Calculated properties

At the DFT-LDA level, SnGe13 in Cm (-3% biaxial strain in the (010) plane, other dimensions held) shows an E_strained − E_unstrained of 24.28 meV/atom and an average in-plane stress (tensile positive) of -6.139 GPa.
According to GGA-PBE, trigonal Sn7Si in P3m1 (+1.5% isotropic strain within the (10-10) plane) has an E_strained − E_unstrained of 3.852 meV/atom and an average in-plane stress (tensile positive) of 1.170 GPa.
According to DFT-LDA, tetragonal TiSi2C3 in I-4m2 (+1% isotropic strain within the (001) plane) has an E_strained − E_unstrained of 2.116 meV/atom and an average in-plane stress (tensile positive) of 3.361 GPa.
According to PET-OMAD-S (machine-learned potential), orthorhombic TaWO5 in Amm2 (under biaxial strain of +4.5% in the (100) plane, other dimensions fixed) has an E_strained − E_unstrained of 83.14 meV/atom and an average in-plane stress (tensile positive) of 19.27 GPa.
According to EAM (force field), Fe3CoPt3Ni5 in Pmmm (+1.5% shear strain between [001] and [100]) has an E_strained − E_unstrained of 0.821 meV/atom and a τ_shear of 1.488 GPa.
According to SevenNet-0+D3(BJ) (machine-learned potential), triclinic CdSnSiGeO7 in P1 (-1% isotropic strain within the (001) plane) has an E_strained − E_unstrained of 1.576 meV/atom and an average in-plane stress (tensile positive) of -2.000 GPa.
At the MACE-MPA-0 (machine-learned potential) level, rhombohedral Zr2Nb2MoC5 in R-3m (+1.5% isotropic strain within the (11-20) plane) shows an E_strained − E_unstrained of 8.778 meV/atom and an average in-plane stress (tensile positive) of 7.730 GPa.
According to MACE-MPA-0 (machine-learned potential), monoclinic Ta2MoVC4 in C2/m (+1% isotropic strain within the (001) plane) has an E_strained − E_unstrained of 4.286 meV/atom and an average in-plane stress (tensile positive) of 6.430 GPa.
At the GGA-PBE level, tetragonal GeS2 in I-42d (uniaxial strain ε = +3% along [110]) shows an E_strained − E_unstrained of 1.148 meV/atom and a uniaxial tensile stress (negative in compression) of 0.566 GPa.
At the GGA-PBE level, Ta3NbC4 in Pm-3m (+2.4% biaxial strain in the (001) plane) (remark: doubtful) shows an E_strained − E_unstrained of 23.92 meV/atom.
According to GGA-PBE, cubic SrTiO3 (strained +2.25% in shear between [110] and [001]) has an E_strained − E_unstrained of 2.105 meV/atom and a τ_shear of 2.465 GPa.
At the PET-OMat-S (machine-learned potential) level, monoclinic Ti3SnO8 in C2/m (+1.2% isotropic strain within the (001) plane) shows an E_strained − E_unstrained of 2.778 meV/atom and an average in-plane stress (tensile positive) of 3.347 GPa.
At the PW91 level, monoclinic InAl3O6 in Cm (-1% isotropic strain within the (001) plane) (remark: doubtful: it includes the strain energy of another functional's geometry) shows an E_strained − E_unstrained of 2.105 meV/atom.
According to RPBE, B3 AlP (+0.75% isotropic strain within the (001) plane) has an E_strained − E_unstrained of 0.899 meV/atom and an average in-plane stress (tensile positive) of 0.924 GPa.
According to PET-OMat-S (machine-learned potential), trigonal CoNi2Si6 in P-3m1 (-0.5% isotropic strain within the (0001) plane) has an E_strained − E_unstrained of 0.458 meV/atom and an average in-plane stress (tensile positive) of -1.146 GPa.
At the MACE-MPA-0 (machine-learned potential) level, trigonal CdZn5S6 in P3m1 (under biaxial strain of +3% in the (0001) plane, other dimensions fixed) shows an E_strained − E_unstrained of 16.56 meV/atom and an average in-plane stress (tensile positive) of 3.873 GPa.
According to PBE+rVV10L, a freestanding sheet of BiTeI (in-plane strain: +2%, biaxial) has an E_strained − E_unstrained of 4.680 meV/atom and a mean normal membrane stress (tension positive) of 0.659 N/m.
At the DFT-LDA level, trigonal Ge2SbGaTe5 in P3m1 (+1% isotropic strain within the (0001) plane) shows an E_strained − E_unstrained of 0.983 meV/atom and an average in-plane stress (tensile positive) of 0.671 GPa.
At the AM05 level, GeSiN2O in Cm (-3.6% biaxial strain in the (001) plane) shows an E_strained − E_unstrained of 30.66 meV/atom and an average in-plane stress (tensile positive) of -10.71 GPa.
At the MACE-MPA-0 (machine-learned potential) level, BaMoP2O8 in C2/m (+2% uniaxial strain along [001]) shows an E_strained − E_unstrained of 1.559 meV/atom and a uniaxial tensile stress (negative in compression) of 1.729 GPa.
At the PET-MAD-S 1.6 (machine-learned potential) level, trigonal ZrTa3Nb4N8 in P3m1 (+1% isotropic strain within the (0001) plane) shows an E_strained − E_unstrained of 4.042 meV/atom and an average in-plane stress (tensile positive) of 5.906 GPa.
According to AM05, wurtzite AlAs (-2% isotropic strain within the (10-10) plane) has an E_strained − E_unstrained of 8.380 meV/atom and an average in-plane stress (tensile positive) of -2.961 GPa.
According to PET-OMAD-S (machine-learned potential), triclinic Ag3VO4 in P-1 (+1% isotropic strain within the (001) plane) has an E_strained − E_unstrained of 0.485 meV/atom and an average in-plane stress (tensile positive) of 0.529 GPa.
According to PET-MAD-S 1.6 (machine-learned potential), rutile-type ZrO2 in P42/mnm (+1.2% biaxial strain in the (001) plane) has an E_strained − E_unstrained of 3.623 meV/atom and an average in-plane stress (tensile positive) of 3.773 GPa.